According to rev-vdW-DF2, SF<sub>6</sub> adsorbate on a clean NiSi(010) substrate, space group Pnma (No. 62, standard setting), b shortest (intact molecule, surface coverage 0.89 nm^-2) (remark: not checked against measurements; the thin slab distorts; the surface is metastable, as it has a lower form; at best metastable, as a reacted form is lower in r2SCAN+rVV10) has an adsorption energy (negative if bound) of -0.19 eV. At the scalar-relativistic r2SCAN level, the isolated neutral Ne–I diatomic system (lowest-energy electronic solution found, vs. two non-interacting atoms) (remark: not checked against measurements) shows an interaction energy (1.1 Å apart) of 57.74 eV, an interaction energy (1.2 Å apart) of 37.43 eV, an interaction energy (1.3 Å apart) of 24.93 eV, an interaction energy (1.4 Å apart) of 17.04 eV, an interaction energy (1.5 Å apart) of 11.90 eV and an interaction energy (1.6 Å apart) of 8.415 eV. At the transition-state theory on r2SCAN+rVV10 level, methanesulfonic acid adsorbed on a-Si<sub>3</sub>N<sub>4</sub> surface bearing 4.3 NH<sub>2</sub> groups and 4.3 NH groups per nm² (1.16 nm² supercell, gas pressure 10 Pa) (remark: not checked against measurements; one patch of a glass that a learned potential made; the slab has a lower form) shows a log10 of the equilibrium fractional coverage by the intact molecule, ignoring reactions (250 °C) of -3.0. At the GGA-PBEsol level, O interstitial at the coincidence-site interface between Si-terminated CoSi<sub>2</sub>(111) and Ta-terminated WC-type TaN(0001) (one solute atom per 0.86 nm², with TaN strained -2.2% and -2.2% to fit a 7:12 surface-cell match at 10.9° rotation) (remark: the same calculation in r2SCAN missed its lab check; an idealized interface, with no sites tried inside the TaN; the conductor would break within itself first) shows a Rice-Wang change in the work of separation per solute atom (negative if embrittling) (solute on the TaN fracture surface) of -2.90 eV.